Computed values

H transfer to the surface (SiH2Cl2* → SiHCl2* + H*) on the Si-terminated CoSi2(111) slab with a preadsorbed Co layer of 5.4 atoms nm⁻² (1.12 nm² cell) was studied in r2SCAN+rVV10//rev-vdW-DF2 (remark: the same calculation in rev-vdW-DF2 missed its lab check on clean surfaces' barriers; may include the slab's own magnetism; an adsorbed state may be short-lived; it may split as it lands), where its transition-state energy relative to the adsorbed reactant equals 0.03 eV.

The reaction O-Ti(NEtMe)3* + H2O → O-Ti(NEtMe)2(OH)* + HNEtMe (co-reactant's ligand exchange; following O-H* + Ti(NEtMe)4 → O-Ti(NEtMe)3* + HNEtMe; the grafted Ti is bonded to one O of the surface) on hydroxylated TiO2 (anatase) (001), 4.7 terminal OH/nm^2 (1.28 nm² cell) was studied in r2SCAN+rVV10 (remark: this method missed its lab check on barriers; a barrierless path may exist; a higher saddle may lie on the way; the saddle covers only a later part of the step; the saddle covers only part of the step; the starting surface has a lower form), where its E_b,rev from an intermediate state equals 0.16 eV.

Within rev-vdW-DF2, an ordered monolayer of the phosphonic acid C11H26NO3P (R-PO(OH)2 → RPO3H* + ½ H2, R = 11-aminoundecyl) on bare Pt(111) surface (remark: this kind of calculation missed its lab check; at one density or more, includes a rearrangement of the surface) is found to have a molecular areal density of lowest energy per molecule (candidates 3.75, 4.28 and 5) of 3.75 molecules/nm².

Sb at the Σ5 (210)[001] symmetric tilt grain boundary in bcc Mo (one solute atom per 0.89 nm²) was studied in r²SCAN (remark: only its sign was checked against measurements), where its change in Griffith work of interfacial separation per solute atom (Rice-Wang, negative if embrittling), solute at the energetically preferred site on either fracture surface equals -2.87 eV and its change in work of separation per area, solute in the most favourable surface site on either side of the fracture equals -0.52 J m⁻².

Within HSE06, the O_N-O_N associate in h-BN (space group No. 194) (at the measured lattice, charge +1, spin 1/2, about Cs symmetry, nucleus: O with 3 B at 1.45 to 1.56 Å, part of the defect, 1.56 Å from the atom with the most spin, mean of 2 alike) is found to have a ¹⁷O HFC principal value A_ii (lowest in magnitude) of -59.9 MHz, a principal component of A(¹⁷O) with the second-largest magnitude of -60.3 MHz, a ¹⁷O principal hyperfine coupling constant (largest in magnitude) of -80.1 MHz and a core correction A_1c to the ¹⁷O Fermi-contact hyperfine coupling of 3.52 MHz.

Cr_Ti in antiferrodistortive SrTiO3 (charge +1, spin 1/2, about C1 symmetry, nucleus: Cr with 6 O at 1.75 to 2.11 Å, part of the defect and with the most spin) was studied in PBEsol on HSE06 geometries (remark: not checked against measurements; some of the distortion may be the host's own), where its ⁵³Cr quadrupolar coupling constant C_Q equals -4.81 MHz.

An Al atom (in C4H10AlO2; bonded to 2 O, and to 3 O of the surface) of the adsorbed product of the step O-AlMe(OiPr)* + H2O2 → O-Al(OMe)(OiPr)* + H2O (earlier: AlMe2(OiPr) monomer binds at O-H and loses Me as CH4) on hydroxylated α-Al2O3(0001), with 15.3 bridging OH per nm² (coverage 0.73 per nm²) was studied in r2SCAN on r2SCAN+rVV10 geometries (remark: the product may have lower forms), where its ground-state Bader charge of Al equals 2.49 e, its Bader charge of Al with the core hole (hole charge included) equals 2.94 e and its number of electrons gained by the adsorbate on core-hole formation from Bader analysis, which overestimates the charge transfer equals 0.29.

Within PBEsol, the band of the O-H stretch of weakly hydrogen-bonded OH bonded to Si (one mode per cell) at the reacting site before the step Hf-O-H* + ZnEt2 → Hf-O-ZnEt* + C2H6 (earlier: HfCl4 binds at O-H and loses Cl as HCl, then H2O replaces the grafted group's Cl with OH, releasing HCl (three times)) on hydroxylated (101) face of α-cristobalite SiO2 with 4.9 OH nm⁻² present as single silanols (1.6 nm² cell) (remark: not checked against measurements; rough, from few k-points) is found to have an IR band intensity per simulation cell (sum over both field directions parallel to the surface) of 350 km/mol.